Simulation summary

We ran r2SCAN+rVV10 on EtSH adsorbed on Ru(0001), with a quarter layer of O in hcp hollows (2×2) (coverage 0.99 per nm², intact) and found that its sum of the net atomic Bader charges over the adsorbate is 0.15 e and its adsorbate-induced work function change is -0.95 eV.

We ran r2SCAN+rVV10 on pyrrole adsorbed on hydroxylated monoclinic HfO2(-111), with 2.3 terminal OH and 2.3 bridging OH per nm² (coverage 0.76 per nm², intact) and found that its sum of the net atomic Bader charges over the adsorbate is 0.06 e and its vacuum level shift upon adsorption is -0.18 eV.

When pyridine adsorbed on bare InP(110) (coverage 0.68 per nm², intact) is calculated with r2SCAN+rVV10, the sum of the net atomic Bader charges over the adsorbate is 0.07 e and the vacuum level shift upon adsorption is -0.91 eV.

We ran r2SCAN+rVV10 on CH4 adsorbed on Ir(111), with a quarter layer of O in fcc hollows (2×2) (coverage 0.98 per nm², intact) and found that its sum of the net atomic Bader charges over the adsorbate is 0.04 e and its adsorbate-induced work function change is -0.30 eV.

We ran r2SCAN+rVV10 on NO adsorbed on OH-terminated 4H-SiC(0001), with one OH on each top Si atom (coverage 1.02 per nm², intact) (remark: an idealized termination) and found that its sum of the net atomic Bader charges over the adsorbate is 0.00 e, its vacuum level shift upon adsorption is -0.03 eV and its magnitude of the net Hirshfeld spin moment on the adsorbate is 0.97 μB.

We ran rev-vdW-DF2 on CH3CH2O on Cu(111) and found that its Bader net charge Q_ads is -0.55 e, its work function change upon adsorption at one adsorbate per 0.9 nm² is -0.59 eV and its highest harmonic vibrational frequency of the adsorbate is 3007 cm-1.

When dicobalt hexacarbonyl tert-butylacetylene adsorbed on α-cristobalite SiO2(101) with 2.4 OSiMe3 and 2.4 OH per nm² (coverage 0.61 per nm², intact) is calculated with r2SCAN+rVV10 (remark: one of several forms of this termination), the sum of the net atomic Bader charges over the adsorbate is -0.02 e and the vacuum level shift upon adsorption is -0.01 eV.

We ran r2SCAN+rVV10 on Ta(NtBu)(NEt2)3 adsorbed on TiN(111), with a full layer of O in the places of the next N (coverage 0.68 per nm², intact) (remark: an idealized termination; a bond of the surface opens) and found that its sum of the net atomic Bader charges over the adsorbate is 0.28 e and its adsorbate-induced work function change is -1.96 eV.

When Rh(PF3)2 adsorbed on Rh(111) is calculated with rev-vdW-DF2, the Bader net charge Q_ads is -0.05 e, the work function change upon adsorption at one adsorbate per 1.01 nm² is 0.23 eV and the highest harmonic vibrational frequency of the adsorbate is 860 cm-1.

When atomic F adsorbed on Si-terminated tetragonal MoSi2(112) precovered with 12.1 F per nm² (1.24 nm² cell) is calculated with rev-vdW-DF2 (remark: the surface itself rearranges; the layer rearranges into a higher form than its reference, and a lower one may exist; may include a further rebuilding of the surface), the Bader net charge Q_ads is -0.83 e, the change in work function due to adsorption is 0.16 eV and the highest harmonic vibrational frequency of the adsorbate is 657 cm-1.

We ran r2SCAN+rVV10 on MoO2Cl2 adsorbed on H-terminated Si(100)-(2×1) with one H per dimer atom (coverage 0.85 per nm², intact) (remark: at best metastable, as a reacted form is lower in r2SCAN+rVV10) and found that its sum of the net atomic Bader charges over the adsorbate is -0.07 e and its vacuum level shift upon adsorption is 0.07 eV.

We ran rev-vdW-DF2 on Al(CH3CH(CH2)CH3)(CH3CH(CH3)O) adsorbed on Al-terminated γ-TiAl(110) and found that its Bader net charge Q_ads is -0.53 e, its work function change upon adsorption at one adsorbate per 1.37 nm² is -0.44 eV and its highest harmonic vibrational frequency of the adsorbate is 3015 cm-1.

When CoCp adsorbed on Co/Si-terminated CoSi(100) precovered with 13.7 Si per nm² (1.17 nm² cell) is calculated with rev-vdW-DF2, the Bader net charge Q_ads is -0.26 e, the change in work function due to adsorption is -0.56 eV and the highest harmonic vibrational frequency of the adsorbate is 3150 cm-1.

When CH3CH2CH2* on Si-terminated TaSi2(10-12) is calculated with rev-vdW-DF2, the Bader net charge Q_ads is -0.66 e, the work function change upon adsorption at one adsorbate per 1.53 nm² is -0.41 eV and the highest harmonic vibrational frequency of the adsorbate is 3012 cm-1.

We ran rev-vdW-DF2 on CH2CHCH2 adsorbed on Al/Co-terminated CoAl(110) and found that its Bader net charge Q_ads is -0.50 e, its work function change upon adsorption at one adsorbate per 0.91 nm² is -0.48 eV and its highest harmonic vibrational frequency of the adsorbate is 3059 cm-1.

We ran rev-vdW-DF2 on Co(CO)* on Si-terminated CoSi2(111) and found that its Bader net charge Q_ads is -0.27 e, its work function change upon adsorption at one adsorbate per 1.12 nm² is 0.21 eV and its highest harmonic vibrational frequency of the adsorbate is 1993 cm-1.

When SiH2SiH2 adspecies on the Si termination of tetragonal WSi2(112) is calculated with rev-vdW-DF2 (remark: some starts fell apart, so it may be short-lived), the Bader net charge Q_ads is 0.07 e, the work function change upon adsorption at one adsorbate per 1.24 nm² is 0.01 eV and the highest harmonic vibrational frequency of the adsorbate is 2122 cm-1.

We ran rev-vdW-DF2 on CH2NCH* on NiSi(010) (Ni/Si termination, cell with b < a < c) and found that its Bader net charge Q_ads is -1.76 e, its work function change upon adsorption at one adsorbate per 1.16 nm² is -0.41 eV and its highest harmonic vibrational frequency of the adsorbate is 3006 cm-1.

When HF adsorbed on hydroxylated monoclinic ZrO2(001), with 7.5 bridging OH per nm² (coverage 0.93 per nm², intact) is calculated with r2SCAN+rVV10 (remark: at best metastable, as a reacted form is lower in r2SCAN+rVV10), the sum of the net atomic Bader charges over the adsorbate is -0.05 e and the vacuum level shift upon adsorption is 0.11 eV.

We ran rev-vdW-DF2 on AlCl2 adsorbate on the aluminum-terminated (001) face of θ-CuAl2 and found that its Bader net charge Q_ads is -0.15 e, its work function change upon adsorption at one adsorbate per 1.46 nm² is 0.62 eV and its highest harmonic vibrational frequency of the adsorbate is 499 cm-1.

When Al/Rh-terminated RhAl(110) with adsorbed Al(C2H5)3Cl is calculated with rev-vdW-DF2, the Bader net charge Q_ads is -0.33 e, the work function change upon adsorption at one adsorbate per 1.01 nm² is -0.54 eV and the highest harmonic vibrational frequency of the adsorbate is 2991 cm-1.

We ran r2SCAN+rVV10 on ClF3 adsorbed on a free monolayer of MoS2, with one top S in 16 missing (coverage 0.72 per nm², intact) (remark: at best metastable, as a reacted form is lower in r2SCAN+rVV10) and found that its sum of the net atomic Bader charges over the adsorbate is -0.16 e and its vacuum level shift upon adsorption is 0.44 eV.

When SiH3SiH2 adsorbed on Mo(110) precovered with 2.7 N(CH3)2 per nm² (1.12 nm² cell) is calculated with rev-vdW-DF2 (remark: the layer rearranges into a higher form than its reference, and a lower one may exist; an adsorbate has partly split; an adsorbed state may be short-lived), the Bader net charge Q_ads is -1.04 e, the change in work function due to adsorption is 0.12 eV and the highest harmonic vibrational frequency of the adsorbate is 2092 cm-1.

We ran r2SCAN+rVV10 on NH3 adsorbed on bare WC(0001), ending in W (coverage 1.14 per nm², intact) and found that its sum of the net atomic Bader charges over the adsorbate is 0.06 e and its adsorbate-induced work function change is -0.99 eV.

We ran rev-vdW-DF2 on PH2* on Si-terminated IrSi(011) (setting with b < a < c) and found that its Bader net charge Q_ads is 0.19 e, its work function change upon adsorption at one adsorbate per 1.57 nm² is -0.29 eV and its highest harmonic vibrational frequency of the adsorbate is 2344 cm-1.

When PH3 on the bare Cu2O(111) surface (coverage 0.81 per nm², intact) is calculated with r2SCAN+rVV10 (remark: distant slab atoms move, so it may depend on the cell's size; the surface is metastable, as it has a lower form), the sum of the net atomic Bader charges over the adsorbate is 0.22 e and the vacuum level shift upon adsorption is -0.75 eV.

We ran r2SCAN+rVV10 on HNMe2 adsorbed on bare Si0.5Ge0.5(100), with buckled dimers (p(2×2)) (coverage 0.82 per nm², intact) (remark: one random arrangement of the alloy) and found that its sum of the net atomic Bader charges over the adsorbate is -0.03 e and its vacuum level shift upon adsorption is -0.93 eV.

We ran r2SCAN+rVV10 on Ta(NMe2)5 adsorbed on amorphous Al2O3 with 7.2 F per nm² (coverage 0.45 per nm², intact) (remark: partly dissociated, with a bond stretched by over 18%; one small patch, and a learned potential made the glass; the surface is metastable, as it has a lower form; a bond of the surface opens) and found that its sum of the net atomic Bader charges over the adsorbate is 0.08 e and its vacuum level shift upon adsorption is -1.34 eV.

We ran r2SCAN+rVV10 on atomic H adsorbed on amorphous Si3N4 with 4.3 F and 4.3 NH per nm² (coverage 0.86 per nm²) (remark: one small patch, and a learned potential made the glass; the surface is metastable, as it has a lower form) and found that its sum of the net atomic Bader charges over the adsorbate is 0.44 e, its vacuum level shift upon adsorption is -0.09 eV and its magnitude of the net Hirshfeld spin moment on the adsorbate is 0.00 μB.

We ran r2SCAN+rVV10 on ZnEt2 adsorbed on amorphous InGaZnO4 with 6.9 OH per nm² (coverage 0.43 per nm², intact) (remark: one small patch, and a learned potential made the glass; the surface is metastable, as it has a lower form) and found that its sum of the net atomic Bader charges over the adsorbate is -0.02 e and its vacuum level shift upon adsorption is 0.00 eV.

When Mo(HI)(NH)I/β-Mo2N(001) (mixed Mo/N termination) is calculated with rev-vdW-DF2 (remark: the program warned about an electronic state; some starts fell apart, so it may be short-lived), the Bader net charge Q_ads is -0.59 e, the work function change upon adsorption at one adsorbate per 1.08 nm² is -0.31 eV and the highest harmonic vibrational frequency of the adsorbate is 3380 cm-1.

We ran rev-vdW-DF2 on COOH* on Si-terminated TiSi2(021) (C49 phase, cell with a < c < b) and found that its Bader net charge Q_ads is -0.82 e, its work function change upon adsorption at one adsorbate per 1.36 nm² is -0.45 eV and its highest harmonic vibrational frequency of the adsorbate is 3516 cm-1.